Task: estimate the DD-r2SCAN result for the (Y_Ge–N_O) defect complex in alpha-quartz germanium dioxide [P3_121] (lowest-energy configuration for each charge state) (remark: the pair may not be bound; not checked against measurements).
Answer: transition level ε(−1/−2) measured from the VBM 4.90 eV, pressure coefficient of the energy separation from the VBM up to the (-1/-2) level -91 meV/GPa and pressure coefficient of the (-1/-2) transition level relative to the conduction band, as depth below the CBM 138 meV/GPa

Task: estimate the r2SCAN+rVV10 on r2SCAN geometries result for Ir interstitial in a-AlN (cell average, taking the minimum-energy configuration from each cell) (remark: not checked against measurements; a learned potential made the glass; charge or spin leaves the guest in some cells; inside a band).
Answer: transition level ε(+3/+2) measured from the VBM -0.16 eV

Q: What does HSE06 give for Ge_Si in alpha-silicon nitride (Wyckoff position 6c, coordinated by 4 N at an average distance of 1.74 Å) (remark: a charge may not be stable; the carriers may be the host's own; the host's gap may be too narrow)?
A: The transition level ε(−2/−4) measured from the VBM is 5.93 eV and the transition level ε(−2/−4) measured down from the CBM is 0.20 eV.

Task: estimate the r2SCAN+rVV10 with HSE06 band edges result for Ar_i in stibnite (antimony trisulfide) (remark: the carriers may be the host's own; a lower state may be missing; a charge may not be stable).
Answer: transition level ε(0/−2) measured from the VBM 1.57 eV and transition level ε(0/−2) measured down from the CBM 0.26 eV

Q: What does rev-vdW-DF2 give for vanadium on Mo's site in free-standing monolayer MoSi2N4 (remark: such values missed their lab check)?
A: The transition level ε(0/−1) measured from the VBM is 0.49 eV, the transition level ε(0/−1) measured down from the CBM is 1.28 eV and the position of the 0/-1 defect transition level relative to E_vac is -5.09 eV.

Task: estimate the r2SCAN result for the (N_O–Ga_Al) defect complex in alpha-alumina [R-3c] (lowest-energy configuration for each charge state) (remark: not checked against measurements).
Answer: transition level ε(0/−1) measured from the VBM 2.00 eV, pressure coefficient of the energy separation from the VBM up to the (0/-1) level 5 meV/GPa and pressure coefficient of the (0/-1) transition level relative to the conduction band, as depth below the CBM 44 meV/GPa

Task: estimate the HISS result for F_O in zircon (ZrSiO4) (M_tot = 1 μ_B at q = 0, M_tot = 0 μ_B at q = -1, metastable state at q = 0) (remark: one charge is never the lowest (negative U); this method missed its lab check).
Answer: transition level ε(0/−1) measured from the VBM 5.46 eV and transition level ε(0/−1) measured down from the CBM 1.96 eV

Task: estimate the HSE06 result for Si on S's site in free-standing monolayer GaS (remark: such values missed their lab check).
Answer: transition level ε(−1/−2) measured from the VBM 3.25 eV, transition level ε(−1/−2) measured down from the CBM -0.01 eV and position of the -1/-2 defect transition level relative to E_vac -3.52 eV

Q: What does HISS give for Sr_Zr in baddeleyite (zirconia) (M_tot = 0 μ_B at q = 0, M_tot = 1 μ_B at q = -1, metastable state at q = -1) (remark: one charge is never the lowest (negative U); this method missed its lab check)?
A: The transition level ε(0/−1) measured from the VBM is 2.24 eV and the transition level ε(0/−1) measured down from the CBM is 3.89 eV.

Task: estimate the r2SCAN+rVV10 with spin–orbit coupling result for Zr adatom on a freestanding h-BN monolayer (remark: such values missed their lab check).
Answer: transition level ε(+2/+1) measured from the VBM -1.63 eV, position of the +2/+1 defect transition level relative to E_vac -7.67 eV, transition level ε(+1/0) measured from the VBM 1.92 eV and position of the +1/0 defect transition level relative to E_vac -4.12 eV

Q: What does r2SCAN give for the (O_i–Ta_Hf) defect complex in ordered Hf0.5Zr0.5O2 [Pc] (ordered alloy, ground-state structure in each charge state) (remark: not checked against measurements)?
A: The transition level ε(+1/−1) measured from the VBM is 1.29 eV, the pressure coefficient of the energy separation from the VBM up to the (+1/-1) level is -2 meV/GPa and the pressure coefficient of the (+1/-1) transition level relative to the conduction band, as depth below the CBM is 15 meV/GPa.

Q: What does G₀W₀@r2SCAN + r2SCAN+rVV10 relaxation energies give for Ir_Mo in 2H-molybdenum diselenide [P6_3/mmc] (remark: spin-orbit coupling matters here, and is left out; less sure for a partly filled d or f shell; a lower state may be missing; not converged with the cell's size; not checked against measurements)?
A: The transition level ε(+1/0) measured from the VBM is 0.54 eV and the transition level ε(0/−1) measured from the VBM is 1.10 eV.

Task: estimate the r2SCAN+rVV10 with HSE06 band edges result for Cl_i in rocksalt lead selenide (remark: a lower state may be missing; the guest may have taken a host atom's site; spin-orbit coupling matters here, and is left out; this method missed its lab check).
Answer: transition level ε(+1/−1) measured from the VBM 0.28 eV and transition level ε(+1/−1) measured down from the CBM 0.44 eV

Q: What does DD-RSH-CAM give for Pt_i in monoclinic arsenic triselenide (As2Se3) [C2/m] (remark: a lower state may be missing; spin-orbit coupling matters here, and is left out; less sure for a partly filled d or f shell; this method missed its lab check)?
A: The transition level ε(+2/0) measured from the VBM is 0.39 eV, the transition level ε(+2/0) measured down from the CBM is 0.55 eV, the transition level ε(0/−2) measured from the VBM is 0.58 eV and the transition level ε(0/−2) measured down from the CBM is 0.36 eV.

Q: What does r2SCAN+rVV10 with HSE06 band edges give for Se on O's site in alpha-MoO3 [Pnma] (on the 4c site with 1 Mo neighbours at a mean 1.67 Å) (remark: the host's gap is unsure)?
A: The transition level ε(+4/+2) measured from the VBM is 1.63 eV, the transition level ε(+4/+2) measured down from the CBM is 1.62 eV, the transition level ε(+2/0) measured from the VBM is 2.04 eV and the transition level ε(+2/0) measured down from the CBM is 1.21 eV.

Task: estimate the G₀W₀@r2SCAN + r2SCAN relaxation energies result for Pt_B in cubic boron phosphide (remark: spin-orbit coupling matters here, and is left out; less sure for a partly filled d or f shell; a charge may not be stable; not converged with the cell's size; not checked against measurements).
Answer: transition level ε(+2/+1) measured from the VBM 0.14 eV

Q: What does HSE06 give for P_O in rutile tin dioxide (remark: an unsure finite-size correction; the host's gap may be too narrow; not checked against measurements)?
A: The transition level ε(+7/+5) measured from the VBM is 0.98 eV and the transition level ε(+7/+5) measured down from the CBM is 1.88 eV.

Q: What does HISS give for the (P_Si–Mg_Si) defect complex in alpha-quartz silica [P3_221] (net spin moment: 1 μB for charge 0, 0 μB for charge -1) (remark: this method missed its lab check)?
A: The transition level ε(0/−1) measured from the VBM is 2.88 eV and the transition level ε(0/−1) measured down from the CBM is 6.10 eV.

Task: estimate the HSE06 result for a Mn dopant on a Ce site in fluorite CeO2 (remark: less sure for a partly filled d or f shell; r2SCAN misplaces the host's 4f levels; a charge may not be stable; the host's gap may be too narrow; this method missed its lab check).
Answer: transition level ε(+3/+2) measured from the VBM 0.24 eV and transition level ε(+3/+2) measured down from the CBM 3.39 eV

Q: What does r2SCAN give for the (v_N–S_N) defect complex in gallium nitride (GaN) (lowest-energy configuration for each charge state) (remark: the pair may not be bound; not checked against measurements)?
A: The transition level ε(+2/+1) measured from the VBM is 1.77 eV, the pressure coefficient of the energy separation from the VBM up to the (+2/+1) level is -10 meV/GPa and the pressure coefficient of the (+2/+1) transition level relative to the conduction band, as depth below the CBM is 46 meV/GPa.

Task: estimate the HSE06 result for the (Sc_Hf–F_O) defect complex in monoclinic hafnium oxide (lowest-energy configuration for each charge state) (remark: not checked against measurements).
Answer: transition level ε(0/−1) measured from the VBM 5.67 eV, pressure coefficient of the energy separation from the VBM up to the (0/-1) level 14 meV/GPa and pressure coefficient of the (0/-1) transition level relative to the conduction band, as depth below the CBM -14 meV/GPa

Q: What does r2SCAN with HSE06 band edges give for Fe_i in cubic dysprosium oxide (Dy2O3) [Ia-3] (remark: a lower state may be missing; less sure for a partly filled d or f shell; a charge may not be stable; an unsure finite-size correction; the carriers may be the host's own; the host's gap may be too narrow)?
A: The transition level ε(+5/+4) measured from the VBM is 0.19 eV and the transition level ε(+5/+4) measured down from the CBM is 5.26 eV.

Q: What does DD-r2SCAN give for the (v_Ga–N_P) defect complex in gallium phosphide (GaP) (lowest-energy configuration for each charge state) (remark: not checked against measurements)?
A: The transition level ε(−1/−2) measured from the VBM is 0.81 eV, the pressure coefficient of the energy separation from the VBM up to the (-1/-2) level is -6 meV/GPa and the pressure coefficient of the (-1/-2) transition level relative to the conduction band, as depth below the CBM is -12 meV/GPa.

Task: estimate the HSE06 result for As on Al's site in GaAl3P4 [P-43m] (an ordered alloy).
Answer: transition level ε(+2/+1) measured from the VBM 0.99 eV, transition level ε(+2/+1) measured down from the CBM 1.32 eV, transition level ε(+1/0) measured from the VBM 1.44 eV and transition level ε(+1/0) measured down from the CBM 0.87 eV